{"compound": "CsTlIBr", "space_group": "R3m, rhombohedral", "method": "r2SCAN+rVV10 shifted to the HSE06 gap", "n(0)": 1.94, "clamped-ion dielectric permittivity ε(∞)": 3.77, "refractive index n (λ = 589 nm)": 2.01, "Δn (long-wavelength limit)": 0.020, "double refraction for 589 nm light": 0.022, "constringence": 18}
{"compound": "VFeIr₆", "space_group": "P4/mmm, tetragonal", "method": "r2SCAN", "occupation n_3d per V atom": 3.8, "occupied V 3d band center relative to the Fermi level [eV]": -2.64, "occupation n_3d per Fe atom": 6.4, "occupied Fe 3d band center relative to the Fermi level [eV]": -3.66, "occupation n_5d per Ir atom": 7.9, "occupied Ir 5d band center relative to the Fermi level [eV]": -3.61}
{"compound": "RbKPuF₆", "space_group": "P-31c, trigonal", "method": "r2SCAN", "E above hull [meV atom⁻¹]": 80, "cohesive energy per atom [eV atom⁻¹]": 4.63, "crystal density [g/cc]": 4.09, "heat of formation with spin-orbit effects included [eV atom⁻¹]": -3.519}
{"compound": "CaLa₂F₈", "space_group": "C2/m, monoclinic", "method": "r2SCAN", "Ca–F nearest-neighbor distance [Å]": 2.30, "La–F nearest-neighbor distance [Å]": 2.37}
{"compound": "Zr₂Mn₃Ni", "space_group": "R-3m, rhombohedral", "method": "r2SCAN", "R(450 nm) [%]": 52, "R(550 nm) [%]": 56, "R(633 nm) [%]": 55, "R(650 nm) [%]": 56}
{"compound": "Cs₃Cd₂Br₃Cl₄", "space_group": "Immm, orthorhombic", "method": "r2SCAN+rVV10", "effective hole mass parallel to b [m₀]": 0.78, "hole effective mass along [100] [m₀]": 28}
{"compound": "WCoP8", "space_group": "P-31c", "method": "HSE06", "calculated energy gap including spin-orbit interaction [eV]": 0.00}
{"compound": "BaAl₄S₇", "space_group": "Pmn2₁, orthorhombic", "method": "r2SCAN", "incompressibility [GPa]": 35}
{"compound": "La₃Rh₉GeB₂", "space_group": "P-3m1, trigonal", "method": "r2SCAN", "avg. Bader charge (La) [e]": 1.55, "avg. Bader charge (Rh) [e]": -0.52, "avg. Bader charge (Ge) [e]": 0.08, "avg. Bader charge (B) [e]": -0.02}
{"compound": "MnPt₁₂Ga₃", "space_group": "P4/mmm, tetragonal", "method": "r2SCAN", "average volume per atom [Å³ per atom]": 14.9}
{"compound": "LaY₃Al₈", "space_group": "P3m1, trigonal", "method": "r2SCAN", "unscreened Drude plasma energy [eV]": 3.51, "smallest principal Drude plasma energy ħω_p [eV]": 3.35, "lowest-energy plasmon [eV]": 13.99, "solar-weighted absorptance of an optically thick sample [%]": 39, "luminous transmittance of a 10 nm thick film [%]": 17, "width of the photon-energy range with hyperbolic dispersion [eV]": 0.00}
{"compound": "K₂LiNp₂S₆", "space_group": "C2/m, monoclinic", "method": "r2SCAN+rVV10", "E above hull [meV atom⁻¹]": 77, "cohesive energy per atom [eV atom⁻¹]": 4.50, "crystal density [g/cc]": 4.20, "heat of formation with spin-orbit effects included [eV atom⁻¹]": -1.627}
{"compound": "La₂CuZn₄Si₃", "space_group": "P-4m2, tetragonal", "method": "r2SCAN", "avg. Im ε_inter for λ from 800 to 2500 nm": 30}
{"compound": "Y₃VPt₁₂", "space_group": "P4/mmm, tetragonal", "method": "r2SCAN", "enthalpy of formation [eV atom⁻¹]": -0.91}
{"compound": "SrPt₂ZnGa₂", "space_group": "P-3m1, trigonal", "method": "r2SCAN", "occupation n_5d per Pt atom": 9.1, "occupied Pt 5d band center relative to the Fermi level [eV]": -3.52, "occupation n_3d per Zn atom": 10, "occupied Zn 3d band center relative to the Fermi level [eV]": -7.67, "occupation n_4s per Ga atom": 1.4, "occupied Ga 4s band center relative to the Fermi level [eV]": -6.74}
{"compound": "SrMgAg2Ge", "space_group": "Imm2", "method": "r2SCAN", "V_zz(Sr) [×10²¹ V/m²]": 3.30, "(V_xx − V_yy)/V_zz at the Sr site": 0.46, "Sr quadrupolar coupling constant C_Q (absolute value) [MHz]": 24.3, "highest ν_NQR(Sr) [MHz]": 3.98, "V_zz(Mg) [×10²¹ V/m²]": -0.74, "(V_xx − V_yy)/V_zz at the Mg site": 0.54}
{"compound": "TiTaMnRu", "space_group": "P4mm", "method": "r2SCAN", "average volume per atom [Å³ per atom]": 14.3}
{"compound": "Li₂PbMgCl₆", "space_group": "R3, rhombohedral", "method": "r2SCAN shifted to the HSE06 gap + SOC", "direct absorption edge (α = 1 μm⁻¹) [eV]": 4.50, "calculated energy difference ΔE (absorption onset minus band gap) [eV]": 0.00, "direct absorption edge (α = 10 μm⁻¹) [eV]": 4.50, "direct absorption coefficient at 589 nm [per μm]": 0.00, "ideal PCE at 0.5 μm absorber thickness (direct transitions only) [%]": 0.0}
{"compound": "Cs₂PtBr₄", "space_group": "P4/mmm, tetragonal", "method": "r2SCAN+rVV10", "m_e* in the ab plane [m₀]": 0.59, "electron effective mass along c [m₀]": 13}
{"compound": "Hf₃ZrCo", "space_group": "Cmmm, orthorhombic", "method": "r2SCAN", "average volume per atom [Å³ per atom]": 20.1}
{"compound": "FeGe₃", "space_group": "P-1, triclinic", "method": "r2SCAN", "Bader volume averaged over Fe sites [Å3]": 11.7, "Bader volume averaged over Ge sites [Å3]": 17.2}
{"compound": "Ba₃MgGe₂", "space_group": "Ibam, orthorhombic", "method": "r2SCAN", "slope of E_g versus pressure [meV/GPa]": -62.4, "calculated volume deformation potential of the band gap a_V [eV]": 1.58, "calculated V(∂E_g^dir/∂V) [eV]": 1.58, "hydrostatic bulk modulus [GPa]": 25.4}
{"compound": "CaY₂ScS₄", "space_group": "P2/m, monoclinic", "method": "r2SCAN", "incompressibility [GPa]": 89}
{"compound": "Hf₆NbIn₅", "space_group": "Cmmm, orthorhombic", "method": "r2SCAN", "unscreened Drude plasma energy [eV]": 2.65, "lowest-energy plasmon [eV]": 14.26, "solar-weighted absorptance of an optically thick sample [%]": 44, "luminous transmittance of a 10 nm thick film [%]": 22, "width of the photon-energy range with hyperbolic dispersion [eV]": 0.00, "avg. Im ε_inter for λ from 800 to 2500 nm": 41}